Calculated properties

We ran HSE06@PBE on trigonal Mo2W2Se3Te5 (P3m1) (ε_biax = -1.5% in the (0001) plane) and found that its calculated bandgap energy is 1.08 eV.

When Bi2WO6 (C2/m) is calculated with GW (G0W0@r2SCAN), the calculated bandgap energy is 3.10 eV.